First-principles data

YTaP2O12Se (Cc) / HSE / computed bandgap 4.55 eV